At the HSE06 level, orthorhombic MgZnSiO4 (Pnma, No. 62) shows a computed E_g of 5.6 eV.
According to HSE06, tetragonal AgCuAuTaTe4 (P-42m, No. 111) has a computed E_g of 1.4 eV.
According to r2SCAN+rVV10, TiTa2Si6 (P6222) has a computed E_g of 0.0 eV.
At the HSE06 level, orthorhombic Y12Si24N43 (Cmm2, No. 35) shows a computed E_g of 1.4 eV.
At the TASK level, orthorhombic LaY3Hf3N8 (Cmc21, No. 36) shows a computed E_g of 1.2 eV.
According to DD-r2SCANH with spin-orbit coupling, Ge2SiN4 (P21/m) has a computed E_g of 5.3 eV.
According to r2SCAN, orthorhombic La2ThScNi2 (Pmm2, No. 25) has a computed E_g of 0.0 eV.
According to HSE06, monoclinic BiAlSn6O16 (P2, No. 3) has a computed E_g of 2.5 eV.
According to HSE06, tetragonal Mg3WN4 (I-42m, No. 121) has a computed E_g of 4.2 eV.
According to HSE06, cubic Zn5SbO7F (P213, No. 198) has a computed E_g of 3.4 eV.
At the HSE06 level, orthorhombic La3Sb2N (Pnma, No. 62) shows a computed E_g of 0.2 eV.
According to r2SCAN, InSnF5 (P2/c) has a computed E_g of 3.6 eV.
According to r2SCAN+rVV10, triclinic La23EuCu23ZnBi32 (P1, No. 1) has a computed E_g of 0.1 eV.
At the r2SCAN+D4 level, orthorhombic AgSbSeS (Pnma, No. 62) shows a computed E_g of 1.4 eV.
According to HSE06, BiInO3 (R3c) has a computed E_g of 4.3 eV.
According to HSE06, monoclinic Cu3Ga7Al4(NH3)4Te2Se16 (C2, No. 5) has a computed E_g of 1.2 eV.